DFT results

threefold-coordinated As with a dangling bond, bonded to one As, one Ga and one In, near the interface of Al2O3 on the As-terminated In0.5Ga0.5As(001) surface, 1.4 Å into the In0.5Ga0.5As from interface 2, the lower As-terminated (001) face of In0.5Ga0.5As against Al2O3, total charge +1, reaction: As-H + H on an anion → bare As + H2
functional: HSE06
remark: one path at one site in one model; the bonds that change differ from those named; more than one step, with one saddle converged; not checked against measurements
activation energy of the forward reaction: 1.04 eV

O-vacancy defect near the interface of an amorphous SiO2 film on amorphous InGaZnO4, 5.9 Å into the amorphous SiO2 from interface 2, total charge 0, reaction: Si-Si + HF → Si-F + H-Si
functional: HISS + transition-state theory with a kT/h prefactor
remark: one path at one site in one model; the reactants have a lower arrangement; not checked against measurements
log10(k_forward [s⁻¹]), ZPE included, at 125 °C: -7.4
log10(k_forward [s⁻¹]), ZPE included, at 400 °C: 1.1

elementary step CH2NH* → CHNH* + H* on the N-terminated (10-11) surface of ε-phase TaN
functional: optB88-vdW//rev-vdW-DF2
remark: not checked against measurements
surface reaction energy ΔE, each adsorbate in its own cell: -0.63 eV

amorphous SiO2 with 4.1 OH per nm², reaction Ru(chd)(CO)3 → Ru(chd)(CO)2* + CO (Ru(chd)(CO)3 = tricarbonyl(1,3-cyclohexadiene)ruthenium) at a full inhibitor layer of trimethoxy(propyl)silane (bound by Si(nPr)(OMe)3 + H* → SiC5H13O2* + CH4O; 2.8 per nm²), less one molecule per cell,, 1.45 nm² cell, gas at 10 Pa
functional: transition-state theory on optB88-vdW//r²SCAN+rVV10
remark: not checked against measurements; an unconfirmed saddle; one patch of a glass that a learned potential made; the slab has a lower form; with estimated vibrations
Arrhenius activation energy of the reaction from the adsorbed state at 250 °C: 1.49 eV
log10(k/s⁻¹) from the adsorbed state at 250 °C: -1.8
log k_b (base 10, backward reaction, s⁻¹) at 250 °C: 11.4
log10 of the probability of reaction per gas-surface collision at 250 °C: -11.6